Calculated properties

MgO (Fm-3m), Na on Mg's site next to interstitial H, charge -1, spin 1/2, about C3v symmetry, nucleus: Mg with 6 O at 1.98 to 2.12 Å, 3.53 Å from the atom with the most spin, mean of 3 alike by DD-PBE0 on HSE06 geometries (remark: this charge is never the stable one; the isotropic part lacks core polarization) => ²⁵Mg isotropic hyperfine coupling constant -0.77 MHz, axial component b of the ²⁵Mg hyperfine tensor (A$_∥$ = A$_{iso}$ + 2b) -0.17 MHz